Nb2Co3Ge (P63/mmc, no. 194) was studied in SevenNet-0 (machine-learned potential), where its volume equals 13.3 Å³/atom.